We ran r2SCAN on Co3Ni2Si10 (C2/m, monoclinic) (shear strain of +2.25% between the [100] and [010] directions) and found that its DOS within ~0.4 eV of EF is 0.195 states/eV per atom, its total energy per atom referenced to zero strain is 1.137 meV/atom and its shear component of the stress tensor is 1.253 GPa.

We ran PBE on RuCo2Ni2Si10 (I4mm, tetragonal) (at 12 GPa) and found that its DOS within ~0.4 eV of EF is 0.256 states/eV per atom.